Calculated properties

We ran optB88-vdW//rev-vdW-DF2 on NH2 adsorbed on Ru(0001) precovered with 1.3 chd per nm² (1.59 nm² cell, chd: 1,3-cyclohexadiene) (remark: the same calculation in rev-vdW-DF2 missed its lab check on clean surfaces; the search may have missed a lower arrangement of the layer; the clean surface's cell may differ in width) and found that its change in adsorption energy from the clean surface (positive if weaker) is 0.11 eV.

When HCOOH adsorbed on Mo(110) in the presence of 1.7 preadsorbed ethylbenzene molecules per nm² (1.75 nm² cell, PhEt: ethylbenzene) is calculated with r2SCAN+rVV10//rev-vdW-DF2 (remark: the same calculation in rev-vdW-DF2 missed its lab check on clean surfaces; the search may have missed a lower arrangement of the layer; the clean surface's cell may differ in width), the change in adsorption energy from the clean surface (positive if weaker) is -0.02 eV.